Crystal	Space group	System	Theory	Remark	Result
TiNbCuAl5	P4/mmm	-1% biaxial strain in the (001) plane	PBEsol	-	DOS within ~0.2 eV of E_F 0.690 states/eV per atom; strain energy E_s 2.828 meV atom⁻¹; average in-plane stress (σ_xx + σ_yy)/2 (tensile > 0) -2.931 GPa
3R β-In2Se3	-	-	LDA	doubtful	DOS within ~0.2 eV of E_F 0.131 states/eV per atom
In2NAs	#160	-2% [0001] uniaxial strain	r2SCAN	-	average volume per atom 21 Å³ per atom
Y2Ti2O5S2	I4/mmm	at 8 GPa	PBEsol	-	average volume per atom 14 Å³ per atom